When the H$_\text{i}$[0] defect in AlCu$_2$Ni$_3$ (P$\bar{3}$) (36-atom cell, from the pure elements) is calculated with LDA (remark: doubtful: it includes the strain energy of another functional's geometry), the E$_f$ is -0.95 eV.

We ran LDA on a neutral Te vacancy (site 2 of 8) in Bi4Sb2SeTe8 (P3m1) (45-atom cell, from the pure elements) (remark: doubtful: it includes the strain energy of another functional's geometry) and found that its E$_f$ is 1.99 eV.

We ran MS0 on the Al$_\text{B}$[0] defect (site 4 of 4) in AlB$_4$P$_3$As$_2$ (R3m) (70-atom cell, from the pure elements) (remark: doubtful: it includes the strain energy of another functional's geometry) and found that its E$_f$ is -0.26 eV.

We ran r²SCAN on the V$_\text{Ba}$[0] defect in Sr$_7$Ba$_2$ (P$\bar{3}$m1) (36-atom cell, Ba-rich) and found that its E$_f$ is 0.93 eV.

When a neutral B interstitial in ScZrCu10 (Pmmm) (24-atom cell, from the pure elements) is calculated with PET-OMAD-S (machine-learned potential), the E$_f$ is 0.19 eV.

When the Mg$_\text{La}$[0] defect in LaMg$_6$Ca (P$\bar{6}$m2) (48-atom cell, from the pure elements) is calculated with LDA (remark: doubtful: it includes the strain energy of another functional's geometry), the E$_f$ is 0.85 eV.

We ran HSE06 on a neutral In vacancy (site 2 of 2) in InAlSb2 (R3m) (32-atom cell, from the pure elements) (remark: doubtful: it includes the strain energy of another functional's geometry) and found that its E$_f$ is 3.06 eV.

We ran PET-OMat-S (machine-learned potential) on a neutral Zr-on-Si antisite (next to 6 Sc and 3 Zr) in ScZrSi (P-62m) (27-atom cell, from the pure elements) and found that its E$_f$ is 3.41 eV.